* unsupported 8-cation-layer Hf0.5Zr0.5O2 (100) slab cleaved from the tetragonal P42/nmc phase, indices based on a 3.6 × 3.6 × 5.2 Å unit cell, layered Hf/Zr ordering, 1 adsorbed HF per face, 37 Å² surface cell: HSE06 on r2SCAN+rVV10 geometries (remark: not checked against measurements; the bare film is only metastable; it may have no barrier to the lower form; sensitive to the arrangement of H; only metastable) change in ionization potential relative to the bare film (from the bulk VBM, averaged over both surfaces) 0.45 eV
* slab model of the orthorhombic Pca21 ZrO2 (100) surface (free-standing, 6 cation layers), polar axis [001], HCl-covered surfaces (2 HCl/26 Å² each): HSE06 on r2SCAN+rVV10 geometries (remark: not checked against measurements; the bare film is only metastable; sensitive to the arrangement of H) change in ionization potential relative to the bare film (from the bulk VBM, averaged over both surfaces) 1.06 eV